Calculated properties

When CeCu2Si2 (I4/mmm) is calculated with HSE, the density of states within about 0.2 eV of the Fermi level is 0.599 states/eV per atom.

When MnFe4Pd2Ni (P4/mmm) (uniaxial strain ε = +1.2% along [100]) is calculated with r²SCAN, the density of states within about 0.2 eV of the Fermi level is 0.642 states/eV per atom, the spin polarisation near the Fermi level is -58.78 %, the largest spin moment on one atom is 3.569 μB, the energy relative to the unstrained cell is 1.354 meV/atom and the uniaxial stress, positive in tension is 2.453 GPa.

We ran GGA-PBEsol on NpP (P63/mmc) and found that its lowest optical phonon at the zone centre (negative if imaginary) is 84.39 cm⁻¹.

We ran AM05 on LiNbO3-type magnesium titanate (R3c) and found that its computed band gap is 3.49 eV. When MgTiO3 (R-3) is measured, the band gap is 3.7 eV (298 K).

We ran GGA-PBEsol on GeSiO3 (Pm-3m) and found that its onset of strong absorption (10 per μm) is 3.424 eV, its reflectance at 589 nm is 23.63 %, its refractive index at 589 nm is 2.892, its extinction coefficient at 589 nm is 0.000, its refractive index at 193 nm is 1.887 and its extinction coefficient at 193 nm is 1.663.

We ran HSEsol on Cr3Co (Pm-3n) (-1.6% uniaxial strain along [001]) and found that its computed band gap is 0.00 eV.

When Cu2TiSeTe2 (Cmc21) (uniaxial strain ε = -1.5% along [010]) is calculated with BEEF-vdW (remark: doubtful: the cells may be in different spin or electronic states, so their differences needn't come from the stated change), the computed band gap is 0.00 eV.

When In5Ga2PSb6 (R3m) (+1% biaxial strain parallel to (0001)) is calculated with MACE-MPA-0+D3(BJ) (machine-learned potential), the energy relative to the unstrained cell is 1.804 meV/atom and the mean in-plane stress, positive in tension is 0.906 GPa.

We ran evGW0@PBEsol on CSe2 (carbon diselenide) (P42/mnm) (initially P42/mnm) and found that its computed band gap is 5.04 eV.

We ran HISS on AuNi3Sn3 (Cm) and found that its computed band gap is 0.00 eV.

When C2H2Cl4 (P21/c) (at a pressure of 1.5 GPa) is calculated with r2SCAN+D3(BJ), the volume is 16.0 Å³ per atom.

When MgSc2N (P63/mmc) is calculated with MACE-MPA-0 (machine-learned potential), the formation energy is -0.96 eV per atom.

When U2NiAgSn2 (P-6m2) is calculated with SOGGA11 (remark: doubtful), the volume is 20.8 Å³ per atom.

When PtTe2 (P63mc) is calculated with rev-vdW-DF2, the density of states within about 0.2 eV of the Fermi level is 0.373 states/eV per atom and the energy relative to the octahedral (1T) structure is 23.10 meV/atom.

We ran HISS+SOC on AuAl (P213) and found that its volume is 16.3 Å³ per atom.

When Y2ScGaN4 (Pmm2) is calculated with GGA-PBEsol, the hole mass (harmonic mean over directions) is 0.331 m_e.

When FeGa3 (iron trigallide) (P42/mnm) is calculated with r²SCAN (remark: doubtful), the hole mass (harmonic mean over directions) is 1.736 m_e.

We ran r²SCAN on ScPt5Sb (P4/mmm) and found that its elastic constant C33 is 262.3 GPa, its elastic constant C44 is 85.31 GPa, its Poisson's ratio (Hill average) is 0.328, its longitudinal speed of sound in a polycrystal is 4.321 km/s, its transverse speed of sound in a polycrystal is 2.184 km/s and its elastic Debye temperature is 281.9 K.

When Sr3Ga2O6 (R-3c) is calculated with MACE-MPA-0 (machine-learned potential), the volume is 16.0 Å³ per atom.

When Co4Cu3 (I4/mmm) is calculated with GGA-PBEsol, the formation energy is 0.10 eV per atom.

We ran r2SCAN+D3(BJ) on CH3Br (P21/c) and found that its volume is 13.3 Å³ per atom.

When Cs3H2F (Cmcm) is calculated with GGA-PBEsol, the volume is 28.8 Å³ per atom.

When Pt4AuNi5 (P4/mmm) (spins ferromagnetic) is calculated with r²SCAN, the density of states within about 0.4 eV of the Fermi level is 1.043 states/eV per atom, the spin polarisation near the Fermi level is -61.65 % and the largest spin moment on one atom is 0.965 μB.

We ran PET-OMat-S (machine-learned potential) on Ba3Al2GeSi (C2/c) and found that its bulk modulus is 33 GPa.